DFT results

## SiO2/4H-SiC(11-20) interface, Si vacancy (charge +2; 6.8 Å into the 4H-SiC from the interface; nearest its centre are C at 0.5 Å, C at 1.6 Å and C at 1.6 Å) in a stack
PBEsol on HSE06 geometries results
remark: atoms' shifts narrowly missed their lab check; one small model of the interface; atoms move off their sites
defect-induced C 1s BE shift in the initial-state approximation (one atom, 0.5 Å from the defect center): 4.19 eV
defect-induced C 1s BE shift without final-state effects (mean of 2 atoms 1.6 Å from the defect center): 1.88 eV
defect-induced C 1s BE shift in the initial-state approximation (one atom, 1.7 Å from the defect center): 1.78 eV
initial-state ΔBE(Si 2p) due to the defect (avg. of 5 atoms, lower ΔBE of 2 site types 3.0 Å from defect center): 0.83 eV
change in Si 2p binding energy on introducing the defect (initial-state model, single atom, higher in value of 2 kinds of site 3.0 Å from the defect centre): 0.87 eV
initial-state ΔBE(Si 2p) due to the defect (avg. of 3 atoms, lower ΔBE of 2 site types 3.1 Å from defect center): 0.90 eV